First-principles data

TlSbO₄ (space group P2/c), (0 1 0) face by DFT (r2SCAN) → VBM depth below vacuum 7.48 eV
gamma′-V2O5 (space group Pnma), (100) surface by DFT (r2SCAN) → VBM depth below vacuum 8.39 eV
Sc₃SbS₃ (space group I4₁32), (1 0 0) face by DFT (r2SCAN) → VBM depth below vacuum 4.63 eV
NaCrF₆ (space group P1̄), (1 0 1) face by r2SCAN+U+rVV10 → VBM depth below vacuum 8.67 eV
HfAs2O7 (space group P21), (001) surface by DFT (r2SCAN) → VBM depth below vacuum 8.66 eV
BiHgO₂Cl (space group P2₁/m), (1 0 0) face by r2SCAN+rVV10 → VBM depth below vacuum 6.83 eV
UO₃ (space group Pm3̄m), (1 0 0) face by DFT (r2SCAN) → VBM depth below vacuum 7.10 eV
NaInS2 (space group R-3m), (10-14) surface by DFT (r2SCAN) → VBM depth below vacuum 5.62 eV
NiTeO₃ (space group Pnma), (0 0 1) face by r2SCAN+U → VBM depth below vacuum 5.94 eV
graphitic ZnO, (0001) face by DFT (r2SCAN) → VBM depth below vacuum 5.73 eV; vs measured: ZnO (P63mc): ionisation energy 7.82 eV (photothreshold)
WSi₂P₄ (space group R3m), (0001) face by DFT (r2SCAN) → VBM depth below vacuum 5.38 eV
Cu₂B₂O₅ (space group P1̄), (1 0 2̄) face by DFT (r2SCAN) → VBM depth below vacuum 5.81 eV